Simulation summary

Crystal & Symmetry & Method & Calculated Eg (direct) [eV] \\
\hline
AsB5N3P & Imm2, no. 44 & GW (G0W0@HSE06) & 1.613 \\